Computed values

| compound | symmetry | functional | V/N [Å^3/atom] |
|---|---|---|---|
| Co1 Ni1 Si4 | R-3m | DFT (PBEsol) | 12.7 |